Simulation summary

Zr2S (P-3m1) by DFT (r2SCAN) → elastic constant C33 202.7 GPa, elastic constant C44 75.61 GPa, Poisson's ratio (Hill average) 0.315, longitudinal speed of sound in a polycrystal 5.831 km/s, transverse speed of sound in a polycrystal 3.031 km/s, elastic Debye temperature 370.0 K
Heusler ZrCo2Al, Ga dopant on an Al site, sublattice concentration 1/8 by DFT (PBEsol) → substitution energy 0.23 eV
MgLaAg2 (P63/mmc), Cd dopant on an Ag site, sublattice concentration 1/16 by DFT (r2SCAN) → density of states within about 0.4 eV of the Fermi level 0.692 states/eV per atom
Ti6RuCo3Cu2 (P4mm), Fe substituting for Ru, 1 in 4 by DFT (r2SCAN) (remark: doubtful) → density of states within about 0.4 eV of the Fermi level 0.730 states/eV per atom, spin polarisation near the Fermi level 23.00 %, largest spin moment on one atom 1.504 μB